DFT results

Task: estimate the r2SCAN+D3(BJ) result for ilmenite MgSnO3.
Answer: formation energy -2.37 eV/atom

Q: What does DFT-r2SCAN give for Sr3InO in #221 (+1% isotropic strain within the (001) plane)?
A: The density of states within about 0.2 eV of the Fermi level is 0.826 states/eV per atom, the Drude plasma energy (mean over directions) is 3.072 eV, the Drude plasma energy (in the basal plane) is 2.991 eV, the Drude plasma energy (along c) is 3.227 eV, the resistivity times mean free path, ρλ (mean over directions) is 22.12 10⁻¹⁶ Ω m² and the resistivity times mean free path, ρλ (in the basal plane) is 24.30 10⁻¹⁶ Ω m².